Calculations on monoclinic Ge4Si2W3 (C2) with r2SCAN+rVV10 yield a V/N of 14.4 Å³ per atom.
Calculations on orthorhombic N3Nb4 (Cmmm) with DFT (r2SCAN) yield a V/N of 11.9 Å³ per atom.
With DFT (r2SCAN), we obtain for orthorhombic MoNb3Ti2 (Amm2) (on the lattice of Nb3W2Mo) a calculated VBM–CBM gap of 0.00 eV.
Calculations on monoclinic CH5NO2 (Pc) (at 4 GPa) with PET-MAD-S 1.6+D3(BJ) (machine-learned potential) yield a lowest Γ-point phonon frequency excluding acoustic modes (imaginary reported as negative) of 63.69 cm-1.
With HSE12, we obtain for hexagonal LaPtTe (P-6m2) a calculated VBM–CBM gap of 0.00 eV.
Calculations on tetragonal AsB4P2Sb (P-4m2) with optB86b-vdW yield a lowest Γ-point phonon frequency excluding acoustic modes (imaginary reported as negative) of 125.2 cm-1.
With PBEsol+SOC, we obtain for rhombohedral GaInS2 (R3m) (on the lattice of ScInS2) (remark: doubtful: a control may not isolate what it is meant to, or may not be quite as described) a calculated VBM–CBM gap of 0.17 eV.
Calculations on tetragonal AuBaGa2Zn (I-4m2) with PET-MAD-S 1.6 (machine-learned potential) yield a bulk elastic modulus of 57 GPa.